Calculated properties

* In_Al in RuAl(100) (Al-terminated, top-plane site): RPBE on rescaled rev-vdW-DF2 geometries (remark: the same calculation in rev-vdW-DF2 missed its lab check on pure metals) substitutional incorporation energy (In source: gaseous InH3 minus 3/2 H2, Al sink: crystalline Al) -0.92 eV, E_seg (vs. equivalent site 5.8 Å deep, negative when this site is preferred) -1.35 eV
* single silicon atom substituted into the copper lattice 3.6 Å beneath the (100) face: rev-vdW-DF2 (remark: this method missed its lab check on pure metals) reaction energy ΔE for host + Si(s) → Si-substituted host + Cu(s) -0.26 eV, E_seg (vs. equivalent site 5.4 Å deep, negative when this site is preferred) 0.01 eV
* P in place of one Si atom 4.5 Å below the Si-terminated hexagonal MoSi2(10-11) surface: r²SCAN+rVV10 on rescaled rev-vdW-DF2 geometries (remark: the same calculation in rev-vdW-DF2 missed its lab check on pure metals) substitutional incorporation energy (P source: gaseous PH3 minus 3/2 H2, Si sink: crystalline Si) 0.14 eV
* one I atom filling a single Si vacancy 0.3 Å beneath the Ni/Si-terminated (111) facet of NiSi, b < a < c setting, I relaxes off-site: rev-vdW-DF2 (remark: this method missed its lab check on pure metals) energy to replace one silicon atom with iodine, referred to gaseous HI less half a molecule of H2 and to solid silicon -0.63 eV, E_seg (vs. equivalent site 4.9 Å deep, negative when this site is preferred) -3.90 eV
* As-doped Al(111) (one substitutional As in the topmost layer): rev-vdW-DF2 (remark: this method missed its lab check on pure metals) substitutional incorporation energy (As source: gaseous AsH3 minus 3/2 H2, Al sink: crystalline Al) -0.85 eV, E_seg (vs. equivalent site 4.7 Å deep, negative when this site is preferred) -0.45 eV
* Ir in place of one Si atom 0.6 Å below the Si-terminated C54-TiSi2(111) surface, axes a < b < c, Ir relaxes off the site: rev-vdW-DF2 (remark: this method missed its lab check on pure metals; the clean surface is partly reconstructed; metastable, as a structure with a displaced host atom lies lower) reaction energy ΔE for host + Ir(s) → Ir-substituted host + Si(s) 0.53 eV, E_seg (vs. equivalent site 4.4 Å deep, negative when this site is preferred) -0.06 eV
* As_Si in TaSi2(10-12) (Si-terminated, top-plane site): RPBE on rescaled rev-vdW-DF2 geometries (remark: the same calculation in rev-vdW-DF2 missed its lab check on pure metals) substitutional incorporation energy (As source: gaseous AsH3 minus 3/2 H2, Si sink: crystalline Si) -1.08 eV, E_seg (vs. equivalent site 4.2 Å deep, negative when this site is preferred) -1.28 eV
* one Ni atom filling a single Co vacancy 4.3 Å beneath the Co/Si-terminated (100) facet of CoSi: rev-vdW-DF2 (remark: this method missed its lab check on pure metals; the clean slab may be magnetic) substitution energy (Ni taken from ferromagnetic solid Ni, Co returned to ferromagnetic solid Co) 0.07 eV
* O in place of one Ta atom 1.3 Å below the Al-terminated Al3Ta(110) surface, O relaxes off the site: r²SCAN+rVV10 on rescaled rev-vdW-DF2 geometries (remark: the same calculation in rev-vdW-DF2 missed its lab check on pure metals; metastable, as the impurity lies lower away from the site) substitution energy ΔE_sub (O reservoir: H2O gas minus H2, Ta reservoir: solid Ta) 0.80 eV, E_seg (vs. equivalent site 4.0 Å deep, negative when this site is preferred) -0.17 eV
* Ni in place of one Ru atom 2.2 Å below the Ru/Si-terminated CsCl-type RuSi(110) surface: RPBE on rescaled rev-vdW-DF2 geometries (remark: the same calculation in rev-vdW-DF2 missed its lab check on pure metals) substitutional formation energy referenced to ferromagnetic solid Ni and to solid Ru 0.65 eV, E_seg (vs. equivalent site 4.2 Å deep, negative when this site is preferred) -0.36 eV
* one Ag atom filling a single Ni vacancy 2.1 Å beneath the Al/Ni-terminated (110) facet of NiAl: BEEF-vdW on rescaled rev-vdW-DF2 geometries (remark: the same calculation in rev-vdW-DF2 missed its lab check on pure metals) ΔE for host + Ag(s) → host with Ag replacing one Ni + Ni(s, ferromagnetic) 1.71 eV, E_seg (vs. equivalent site 4.2 Å deep, negative when this site is preferred) -0.18 eV
* Mg in place of one Rh atom 4.0 Å below the Rh(110) surface: BEEF-vdW on rescaled rev-vdW-DF2 geometries (remark: the same calculation in rev-vdW-DF2 missed its lab check on pure metals) reaction energy ΔE for host + Mg(s) → Mg-substituted host + Rh(s) -0.94 eV, E_seg (vs. equivalent site 5.2 Å deep, negative when this site is preferred) -0.06 eV
* single P_Si defect 5.3 Å beneath the Si-terminated ZrSi2(021) surface, axes c < a < b: r²SCAN+rVV10 on rescaled rev-vdW-DF2 geometries (remark: the same calculation in rev-vdW-DF2 missed its lab check on pure metals) substitutional incorporation energy (P source: gaseous PH3 minus 3/2 H2, Si sink: crystalline Si) -0.51 eV
* Nb in place of one Mo atom in the top plane of the Mo(110) surface: r²SCAN+rVV10 on rescaled rev-vdW-DF2 geometries (remark: the same calculation in rev-vdW-DF2 missed its lab check on pure metals) reaction energy ΔE for host + Nb(s) → Nb-substituted host + Mo(s) -0.61 eV, E_seg (vs. equivalent site 4.4 Å deep, negative when this site is preferred) -0.17 eV
* one H atom filling a single Sc vacancy 2.6 Å beneath the Al/Sc-terminated (111) facet of Al3Sc, H sits at the side of the vacancy, whose formation is included: BEEF-vdW on rescaled rev-vdW-DF2 geometries (remark: the same calculation in rev-vdW-DF2 missed its lab check on pure metals; metastable, as the impurity lies lower away from the site) substitution energy (H taken from gaseous ½ H2, Sc returned to solid Sc) 2.67 eV, E_seg (vs. equivalent site 4.9 Å deep, negative when this site is preferred) -0.42 eV
* stepped Ru(10-15) with one Ru atom at a depth of 2.3 Å replaced by Si: rev-vdW-DF2 (remark: this method missed its lab check on pure metals) reaction energy ΔE for host + Si(s) → Si-substituted host + Ru(s) -0.86 eV, E_seg (vs. equivalent site 3.9 Å deep, negative when this site is preferred) -0.48 eV
* I_Si in PtSi(011) (Si-terminated, top-plane site), b < a < c setting, I relaxes off-site: r²SCAN+rVV10 on rescaled rev-vdW-DF2 geometries (remark: the same calculation in rev-vdW-DF2 missed its lab check on pure metals; metastable, as the impurity lies lower away from the site) energy to replace one silicon atom with iodine, referred to gaseous HI less half a molecule of H2 and to solid silicon -0.94 eV, E_seg (vs. equivalent site 5.1 Å deep, negative when this site is preferred) -4.94 eV
* one arsenic atom incorporated in MnP-type RhSi at the rhodium lattice site 0.8 Å below the (011) surface terminated by silicon, b < a < c setting, As relaxes off-site: BEEF-vdW on rescaled rev-vdW-DF2 geometries (remark: the same calculation in rev-vdW-DF2 missed its lab check on pure metals; metastable, as the impurity lies lower away from the site) substitutional incorporation energy (As source: gaseous AsH3 minus 3/2 H2, Rh sink: crystalline Rh) 1.18 eV
* Ta in place of one Ir atom 4.4 Å below the Ir(111) surface: RPBE on rescaled rev-vdW-DF2 geometries (remark: the same calculation in rev-vdW-DF2 missed its lab check on pure metals) reaction energy ΔE for host + Ta(s) → Ta-substituted host + Ir(s) -2.19 eV
* Al_Ni substitutional defect 0.7 Å beneath the Ni-terminated (100) surface of δ-Ni2Si, b < a < c setting, Al relaxes off-site: RPBE on rescaled rev-vdW-DF2 geometries (remark: the same calculation in rev-vdW-DF2 missed its lab check on pure metals; the clean slab may be magnetic) ΔE for host + Al(s) → host with Al replacing one Ni + Ni(s, ferromagnetic) 0.22 eV
* substitutional Rh on the Ta site in amorphous Ni50Ta50, unweighted average over sites: DFT (r2SCAN) (remark: not checked against measurements; a learned potential made the glass; only 2 sites gave a value) energy of substitution with Rh and Ta chemical potentials taken from the bulk elements -0.91 eV
* single Br_Al defect 4.0 Å beneath the Al-terminated Al3Ti(110) surface: RPBE on rescaled rev-vdW-DF2 geometries (remark: the same calculation in rev-vdW-DF2 missed its lab check on pure metals) energy to replace one aluminum atom with bromine, referred to gaseous HBr less half a molecule of H2 and to solid aluminum 2.40 eV
* single S-for-Mo substitution 4.1 Å under the terminating Si plane of Mo3Si(110): rev-vdW-DF2 (remark: this method missed its lab check on pure metals) substitution energy ΔE_sub (S reservoir: H2S gas minus H2, Mo reservoir: solid Mo) 1.52 eV
* Zn in place of one Ni atom 2.0 Å below the ferromagnetic Ni(111) surface: BEEF-vdW on rescaled rev-vdW-DF2 geometries (remark: the same calculation in rev-vdW-DF2 missed its lab check on pure metals) ΔE for host + Zn(s) → host with Zn replacing one Ni + Ni(s, ferromagnetic) -0.45 eV, E_seg (vs. equivalent site 4.0 Å deep, negative when this site is preferred) -0.07 eV